Computed values

Compound & Case & Method & Remark & Result \\
\hline
an O vacancy near the interface of amorphous Al2O3 on amorphous InGaZnO4 & 0.2 Å into the amorphous InGaZnO4 from interface 1, at a site bonded to 1 Al + 1 Ga + 1 Zn & r²SCAN & one site in one model; one charge is only metastable; the glass itself may hold the carrier; a lower structure may be missing; the same calculation in HSE06 missed its lab check & trap energy E$_T$ − E$_V$ for the +2/+1 transition, with respect to the a-InGaZnO$_4$ valence band 2.27 eV; trap energy E$_T$ − E$_V$ for the +2/0 transition, with respect to the a-InGaZnO$_4$ valence band 1.75 eV \\
model 2 of the a-SiO$_2$/a-InGaZnO$_4$ interface with a nearby oxygen vacancy & z = 3.4 Å into amorphous InGaZnO$_4$, with z = 0 at interface 2 & HSE06 & one site in one model; a metastable level; the glass itself may hold the carrier; this method missed its lab check & trap energy E$_T$ − E$_V$ for the +1/0 transition, with respect to the a-InGaZnO$_4$ valence band 2.06 eV \\